Simulation summary

Q: What does HISS give for Mg on Si's site next to interstitial H in 4H-SiC (P63mc) (on the quasi-cubic site of Si, net spin 1 μB at charge 0 and 0 μB at charge -1)?
A: The mass-weighted displacement ΔQ between charge states 0 and -1 is 0.90 amu^½ Å and the largest atom displacement on changing charge state, 0/-1 is 0.08 Å.

Q: What does HSE06 give for Pd on Sn's site in rutile SnO2 (P42/mnm) (net spin 1 μB at charge +1 and 0 μB at charge 0)?
A: The mass-weighted displacement ΔQ between charge states +1 and 0 is 2.33 amu^½ Å and the largest atom displacement on changing charge state, +1/0 is 0.12 Å.

Q: What does r2SCAN give for a defect pair of Ga replacing Zn and a missing Zn atom in wurtzite ZnO (P6<sub>3</sub>mc) (total spin moment of 1 μB in the 0 charge state and 0 μB in the -1 charge state)?
A: The mass-weighted displacement ΔQ between charge states 0 and -1 is 0.80 amu^½ Å and the largest atom displacement on changing charge state, 0/-1 is 0.03 Å.

Q: What does HSE06 give for Re replacing Al in wurtzite AlN (total spin moment of 1 μB in the +1 charge state and 0 μB in the 0 charge state)?
A: The mass-weighted displacement ΔQ between charge states +1 and 0 is 1.88 amu^½ Å and the largest atom displacement on changing charge state, +1/0 is 0.12 Å.

Task: estimate the HSE06 result for a missing Al atom in theta-Al<sub>2</sub>O<sub>3</sub> (Al site with 4 O ligands, mean bond length 1.77 Å, net spin moment 2 μB when the charge is +1 and 3 μB when it is 0) (remark: the spin is unsure).
Answer: mass-weighted displacement ΔQ between charge states +1 and 0 5.86 amu^½ Å and largest atom displacement on changing charge state, +1/0 0.93 Å

Task: estimate the r2SCAN result for Ti replacing Zn in sphalerite ZnSe (total spin moment of 1 μB in the +1 charge state and 2 μB in the 0 charge state).
Answer: mass-weighted displacement ΔQ between charge states +1 and 0 1.99 amu^½ Å and largest atom displacement on changing charge state, +1/0 0.07 Å

Task: estimate the DD-r²SCAN result for Cu replacing In in zinc-blende InP (total spin moment of 2 μB in the 0 charge state and 1 μB in the -1 charge state).
Answer: mass-weighted displacement ΔQ between charge states 0 and -1 1.87 amu^½ Å and largest atom displacement on changing charge state, 0/-1 0.07 Å

Task: estimate the HSE06 result for Sb on Y's site in cubic Y2O3 (Ia-3) (on the Y site with 6 O neighbours at a mean 2.28 Å, net spin 1 μB at charge -3 and 0 μB at charge -4) (remark: it has rearranged away from the named sites; one charge is never the lowest (negative U); the same atoms are lower as another defect).
Answer: mass-weighted displacement ΔQ between charge states -3 and -4 3.16 amu^½ Å and largest atom displacement on changing charge state, -3/-4 0.23 Å

Task: estimate the r2SCAN result for a defect pair of Al replacing Si and a Si antisite on the N site in beta-Si<sub>3</sub>N<sub>4</sub> (P6<sub>3</sub>/m) (at the N site with 3 Si neighbors (average distance 1.74 Å), spin moment 0 μB in the 0 charge state and 1 μB in the -1 charge state, with the 0 charge state in a metastable structure) (remark: one charge is never the lowest (negative U); the pair isn't bound at some charges).
Answer: mass-weighted displacement ΔQ between charge states 0 and -1 2.36 amu^½ Å and largest atom displacement on changing charge state, 0/-1 0.27 Å

Task: estimate the DD-r²SCAN result for a defect pair of a missing Hf atom and H in an interstitial position in m-HfO<sub>2</sub> (total spin moment of 1 μB in the 0 charge state and 0 μB in the -1 charge state).
Answer: mass-weighted displacement ΔQ between charge states 0 and -1 3.49 amu^½ Å and largest atom displacement on changing charge state, 0/-1 0.15 Å

Q: What does r2SCAN give for Ti on In's site next to a vacancy of In in bixbyite In2O3 (Ia-3) (on the In site with 6 O neighbours at a mean 2.18 Å and the In site with 6 O neighbours at a mean 2.19 Å, net spin 2 μB at charge +2 and 1 μB at charge +1) (remark: the same atoms are lower as another defect; one charge would lose its carrier to a band)?
A: The mass-weighted displacement ΔQ between charge states +2 and +1 is 2.04 amu^½ Å and the largest atom displacement on changing charge state, +2/+1 is 0.12 Å.

Task: estimate the HISS result for Fe replacing Hf in tetragonal HfSiO<sub>4</sub> (I4<sub>1</sub>/amd) (total spin moment of 6 μB in the 0 charge state and 5 μB in the -1 charge state) (remark: the spin is unsure).
Answer: mass-weighted displacement ΔQ between charge states 0 and -1 3.35 amu^½ Å and largest atom displacement on changing charge state, 0/-1 0.26 Å

Task: estimate the HSE06 result for Ir on Ge's site in rutile GeO2 (P42/mnm) (net spin 1 μB at charge 0 and 0 μB at charge -1).
Answer: mass-weighted displacement ΔQ between charge states 0 and -1 0.80 amu^½ Å and largest atom displacement on changing charge state, 0/-1 0.06 Å

Q: What does HSE06 give for a regular O atom (as a self-trapping site) near the interface of amorphous HfO2 on amorphous InGaZn4O7 (distance to interface 1 = 3.7 Å, in a-HfO<sub>2</sub>, Hf coordination number 2) (remark: one site in one model; this method missed its lab check; includes rebonding)?
A: The mass-weighted displacement ΔQ between charge states +2 and 0 is 11.5 amu^½ Å.

Task: estimate the HSE06 result for C_i near SiO<sub>2</sub>/4H-SiC on the polar (0001) and (0001̄) faces (model 3) (4.9 Å from interface 1 on the amorphous SiO<sub>2</sub> side, Si face (0001) of 4H-SiC, q = +2: 1 O + 1 Si bonds, q = -1: 1 O + 2 Si bonds) (remark: one site in one model; includes a wider rearrangement of the stack; the defect moves or rebonds away from this site; not converged with the cell's size; its depth differs with its charge; this method missed its lab check; includes rebonding).
Answer: mass-weighted displacement ΔQ between charge states +2 and 0 11.2 amu^½ Å

Task: estimate the HSE06 result for a defect pair of Si replacing As and a missing As atom in zinc-blende GaAs (total spin moment of 0 μB in the +2 charge state and 1 μB in the +1 charge state) (remark: one charge is never the lowest (negative U)).
Answer: mass-weighted displacement ΔQ between charge states +2 and +1 5.59 amu^½ Å and largest atom displacement on changing charge state, +2/+1 0.57 Å

Task: estimate the HISS result for a defect pair of interstitial O and interstitial O in monoclinic ZnGaInO<sub>4</sub> (P2/m) (ordered cations, spin moment of 0 μB in the 0 charge state and 1 μB in the -1 charge state, with the 0 state in a metastable geometry) (remark: it has rearranged away from the named sites; one charge is never the lowest (negative U); the pair isn't bound at some charges).
Answer: mass-weighted displacement ΔQ between charge states 0 and -1 8.16 amu^½ Å and largest atom displacement on changing charge state, 0/-1 1.37 Å

Q: What does HSE06+D3(BJ) give for an S vacancy near the interface of amorphous Al<sub>2</sub>O<sub>3</sub> on single-layer MoS<sub>2</sub> (1.5 Å into monolayer MoS<sub>2</sub> from interface 2, site bonded to 3 Mo) (remark: one site in one model; this method missed its lab check)?
A: The mass-weighted displacement ΔQ between charge states +1 and 0 is 2.1 amu^½ Å.

Task: estimate the HSE06 result for an In vacancy near the Al<sub>2</sub>O<sub>3</sub>/InP(001) interface with In termination (1.2 Å into the InP from interface 1, the upper cation-terminated (001) face of InP against Al<sub>2</sub>O<sub>3</sub>, site bonded to 2 O + 2 P) (remark: one site in one model; one charge is only metastable; this method missed its lab check; includes rebonding).
Answer: mass-weighted displacement ΔQ between charge states -1 and -3 21.2 amu^½ Å

Task: estimate the HSE06 result for interstitial H in the GeO<sub>2</sub>/Ge(110) interface region (Δz = 2.4 Å into Ge from interface 2, 2 Ge bonded in the +1 state, 1 Ge in the -1 state) (remark: one site in one model; a metastable level; this method missed its lab check; includes rebonding).
Answer: mass-weighted displacement ΔQ between charge states 0 and -1 10.1 amu^½ Å

Q: What does HSE06 give for Au on Si's site next to interstitial vanadium (V, which isn't a vacancy) in diamond cubic Si (Fd-3m) (net spin 2 μB at charge +2 and 1 μB at charge +1) (remark: may be a broken-symmetry spin state)?
A: The mass-weighted displacement ΔQ between charge states +2 and +1 is 1.30 amu^½ Å and the largest atom displacement on changing charge state, +2/+1 is 0.09 Å.

Task: estimate the HISS result for Ir replacing Ti in rutile (TiO<sub>2</sub>) (total spin moment of 2 μB in the +1 charge state and 1 μB in the 0 charge state) (remark: depends on the cell's size).
Answer: mass-weighted displacement ΔQ between charge states +1 and 0 1.14 amu^½ Å and largest atom displacement on changing charge state, +1/0 0.06 Å

Q: What does HSE06 give for interstitial O in the HfO<sub>2</sub>/Si(001) interface region (0.9 Å from interface 2 into the Si, lower (001) Si face in contact with HfO<sub>2</sub>, 2×Si bonds for Q = 0, 2×Si bonds for Q = -2) (remark: one site in one model; one charge is only metastable; its rebonding leaves an atom further out short of a bond; the defect moves or rebonds away from this site; this method missed its lab check; includes rebonding)?
A: The mass-weighted displacement ΔQ between charge states -1 and -2 is 12.7 amu^½ Å.

Task: estimate the DD-r²SCAN result for B in an interstitial position in quartz (SiO<sub>2</sub>) (P3<sub>2</sub>21) (total spin moment of 0 μB in the +3 charge state and 1 μB in the +2 charge state) (remark: one charge is never the lowest (negative U); an unsure charge correction).
Answer: mass-weighted displacement ΔQ between charge states +3 and +2 5.16 amu^½ Å and largest atom displacement on changing charge state, +3/+2 0.80 Å

Q: What does HSE06 give for interstitial O near the a-HfO<sub>2</sub>/a-InGaZnO<sub>4</sub> interface (interface 1, 3.8 Å deep in a-HfO<sub>2</sub>, charge +2 bonded to 3 Hf, charge -2 bonded to 1 Ga + 2 Hf + 1 In) (remark: one site in one model; a metastable level; the defect moves or rebonds away from this site; not converged with the cell's size; this method missed its lab check; includes rebonding)?
A: The mass-weighted displacement ΔQ between charge states +2 and +1 is 16.4 amu^½ Å.

Task: estimate the HSE06 result for interstitial O at the interfaces of SiO<sub>2</sub> on both polar surfaces of GaN (3.0 Å into the GaN from interface 1, the Ga face, (0001), of GaN against SiO2, bonded to 4 Ga at charge +2, bonded to 3 Ga + 1 N at charge 0) (remark: one site in one model; includes a wider rearrangement of the stack; the defect moves or rebonds away from this site; this method missed its lab check; includes rebonding).
Answer: mass-weighted displacement ΔQ between charge states +1 and 0 14.9 amu^½ Å

Task: estimate the DD-r²SCAN result for vanadium replacing Ga in zinc-blende GaSb (F-43m) (total spin moment of 2 μB in the 0 charge state and 3 μB in the -1 charge state).
Answer: mass-weighted displacement ΔQ between charge states 0 and -1 3.54 amu^½ Å and largest atom displacement on changing charge state, 0/-1 0.20 Å

Q: What does r2SCAN give for a N antisite on the B site in h-BN (P6<sub>3</sub>/mmc) (total spin moment of 0 μB in the 0 charge state and 1 μB in the -1 charge state) (remark: the same atoms are lower as another defect)?
A: The mass-weighted displacement ΔQ between charge states 0 and -1 is 3.33 amu^½ Å and the largest atom displacement on changing charge state, 0/-1 is 0.63 Å.

Q: What does HSE06 give for Pt on Ga's site in zinc-blende GaP (F-43m) (net spin 0 μB at charge -1 and 1 μB at charge -2) (remark: the spin is unsure)?
A: The mass-weighted displacement ΔQ between charge states -1 and -2 is 4.48 amu^½ Å and the largest atom displacement on changing charge state, -1/-2 is 0.21 Å.

Q: What does HISS give for a defect pair of Ga replacing Si and H in an interstitial position in zinc-blende Si<sub>0.5</sub>Ge<sub>0.5</sub> (ordered alloy, total magnetic moment 1 μB for q = -1 and 0 μB for q = -2, metastable configuration for q = -1) (remark: one charge is never the lowest (negative U); the pair isn't bound at some charges)?
A: The mass-weighted displacement ΔQ between charge states -1 and -2 is 2.27 amu^½ Å and the largest atom displacement on changing charge state, -1/-2 is 0.22 Å.

Task: estimate the HSE06 result for an In vacancy near the interface of HfO2 on In-terminated InAs(001) (6.7 Å into the InAs from interface 2, the lower cation-terminated (001) face of InAs against HfO2, at a site bonded to 4 As) (remark: one site in one model; one charge is only metastable; the defect moves or rebonds away from this site; a broken-symmetry spin state; this method missed its lab check; includes rebonding).
Answer: mass-weighted displacement ΔQ between charge states 0 and -1 22.6 amu^½ Å

Q: What does HSE06 give for a defect pair of As replacing N and As replacing N in wurtzite GaN (total spin moment of 0 μB in the +2 charge state and 1 μB in the +1 charge state)?
A: The mass-weighted displacement ΔQ between charge states +2 and +1 is 3.85 amu^½ Å and the largest atom displacement on changing charge state, +2/+1 is 0.25 Å.